r2SCAN+rVV10 run on amorphous SiO₂ with 4.1 OH/nm², reaction O-H* + LaCp3 → O-La(C5H5)2* + CpH (LaCp3 = tris(cyclopentadienyl)lanthanum) at a full inhibitor layer of (dimethylamino)trimethylsilane (bound by SiMe3(NMe2) + H* → SiC3H9* + C2H7N; 2.8 per nm²), lateral cell area: 1.45 nm² (remark: a spectator ligand has slipped on or left its metal; one patch of a glass that a learned potential made; the slab has a lower form) finished: reacting H-C distance at the transition state = 1.31 Å, reacting La-O distance at the transition state = 2.67 Å, reacting O-H distance at the transition state = 1.37 Å, reacting La-C distance at the transition state (shortest of 5) = 2.94 Å, reacting La-C distance at the transition state (longest of 5) = 2.98 Å